Computed values

formula	system	method	remark	result
sapphire (aluminium oxide)	gallium-nitrogen pair (Ga_Al–N_O), in the q = -1 charge state	DFT (r2SCAN)	such values missed their lab check	oxygen 1s initial-state core-level shift (CLS) in binding energy with respect to the pristine crystal, for the one atom with the lower value among 2 inequivalent types 2.3 Å from the center of the defect -0.73 eV; initial-state chemical shift of the oxygen 1s binding energy, referenced to the perfect lattice, for the atom with the higher value of 2 distinct kinds lying 2.3 Å from the centre of the defect -0.60 eV; O 1s binding-energy shift from the defect-free crystal in the initial-state approximation (average of 2 atoms 2.4 Å from the defect center) -0.26 eV; O 1s XPS binding energy shift from the pristine host (initial-state approximation, one atom 2.8 Å away from the defect center) -0.67 eV; O 1s XPS binding energy shift from the pristine host (initial-state approximation, one atom 2.9 Å away from the defect center) -0.44 eV; O 1s XPS binding energy shift from the pristine host (initial-state approximation, one atom 3.0 Å away from the defect center) -0.44 eV
amorphous SiO2 network	reaction Si-O + NH3 → Si-NH2 + H-O of one molecule with one Si-O bond, single typical site: bond length 1.63 Å, Si under attack with 4 O neighbors, departing O with 2 Si neighbors and a bond angle of 126°	r²SCAN+rVV10	a learned potential made the glass; other bonds change too	ΔE_ZPE (free gas + empty glass → pre-reactive complex) 0.19 eV